HISS run on self-trapped holes (a peroxide at charge +2) in amorphous In-Zn oxide (In:Zn = 1:5), on atoms within a few Å of an O site at the top of the valence band, originally bonded to Zn at 1.93 Å, Zn at 1.94 Å, Zn at 1.97 Å, Zn at 2.49 Å, Fermi level at the conduction band minimum, against the perfect film (remark: a learned potential made the glass; not checked against measurements, and a related check on crystals missed; one site in one model) finished: E_f (q = +2) = 3.27 eV
HSE06 run on monoclinic hafnium oxide, complex of a H interstitial defect and an Al substitutional on Hf, q = +1, S = 1/2, approximately C1 symmetry (remark: a lower, rearranged state exists) finished: spin population summed over all Al atoms = 0.00 electrons, spin population summed over all H atoms = 0.00 electrons, spin population summed over all Hf atoms = -0.03 electrons, spin population summed over all O atoms = 1.03 electrons
r2SCAN+rVV10 run on GeS₂ in the amorphous state, one Ar atom, at the limiting aperture of a single model cell, centered 2.17 Å from the closest atom of the undeformed glass, with a nearest contact of 3.23 Å from diffusant Ar to network S (remark: a learned potential made the glass; the top is approximate, as no saddle converged) finished: jump length across the barrier = 6.2 angstrom, maximum net displacement of a glass atom in the jump over the barrier = 0.5 angstrom, hopping barrier for that one jump from its shallower minimum, using coarser settings = 0.52 eV, single-hop migration barrier from the deeper site (coarser settings) = 0.65 eV
RPBE run on CH₂/Rh(111), clean surface, non-dissociative adsorption, θ = 1.01 nm⁻² (remark: the same calculation in r2SCAN+rVV10 missed its lab check; at best metastable, as a reacted form is lower in r2SCAN+rVV10) finished: binding energy to the surface (negative if bound) = -3.81 eV